Calculated properties

formula & system & method & remark & ΔE_tot w.r.t. the rutile-type phase [meV per formula unit] \\
\hline
α-PbO2-type TiO2 with 3 P for Ti and 1 Li for Ti in 16 formula units & lowest arrangement found, stress-free & PBEsol & the same calculation in r2SCAN+rVV10 missed its lab check; the rutile cell can't hold a distortion that may lower it; the α-PbO2-type cell is partly reconstructed; these methods wrongly put other TiO2 phases below rutile; the α-PbO2-type cell's phonons weren't tested & -14.6 \\
anatase-phase TiO₂ in which 2 Mg and 4 Sb replace Ti atoms in a cell of 12 formula units & lowest-energy configuration found, zero stress & r²SCAN+rVV10 & this method missed its lab check; these methods wrongly put other TiO2 phases below rutile & 128.6 \\
Y/V co-substituted anatase TiO₂ with 1 Y and 1 V on the Ti sublattice per 16 f.u. & lowest-energy configuration found, zero stress & r²SCAN+rVV10 & this method missed its lab check; the rutile cell can't hold a distortion that may lower it; these methods wrongly put other TiO2 phases below rutile & 8.2 \\
TiO₂ (anatase, 16 f.u.) with In on 1 of the Ti sites and F on 1 of the O sites & lowest-energy configuration found, zero stress & LDA & the same calculation in r2SCAN+rVV10 missed its lab check; these methods wrongly put other TiO2 phases below rutile & -7.4 \\